Calculations on CsCl-type RuSi(110) with 15.6 O atoms per nm², deposited at random and annealed (mean of 2 samples, 96 Å² surface cell) with LAK + Boltzmann transport (remark: the same calculation in r2SCAN missed its lab check on pure metals; a wider cell would probably scatter more) yield a diffuseness 1 - p of electron scattering (share of drift momentum lost, 0 if specular) of 0.647, an added resistivity times thickness per surface of a thick film (averaged over current directions) of 20.90 μΩ cm nm, an added resistivity times thickness per surface of a thick film (current along [001]) of 18.72 μΩ cm nm and an added resistivity times thickness per surface of a thick film (current along [1-10]) of 23.12 μΩ cm nm. With ωB97M-V//r2SCAN+rVV10, we obtain for TiCl4 adsorbed on fluorinated anatase TiO2(001), with 4.7 terminal F per nm² (coverage 0.78 per nm², intact) (remark: not checked against measurements; the real surface's reconstruction is left out) an adsorption energy (negative if bound) of -1.38 eV. Calculations on the ligand transfer F* + AlCl(CH3)2 → Cl* + AlF(CH3)2, which hands Cl to a top Ga atom (originally bonded to 3 F and 2 O; already with 1 Cl in place of as many F) on F-terminated β-Ga2O3(010) (11.6 F/nm²) (1.37 nm² cell) with HSE06-D3(BJ)//r2SCAN+rVV10 (remark: not checked against measurements; other bonds change too; the surface is metastable, as it has a lower form) yield a reaction energy (from the separated reactants to the adsorbed products, before desorption) of -1.98 eV. Calculations on ZnO (P63mc) with Nb on 2.78% of the Zn sites (1.2×10²¹ cm⁻³) (periodic array of neutral dopants, at the undoped r2SCAN lattice, site symmetry m, no spin-orbit coupling) with HSE06 on r2SCAN geometries (remark: this method missed its lab check; another form is close in energy, and other methods may prefer it) yield a calculated change in the band gap on doping (between the host-like band edges) of -0.074 eV.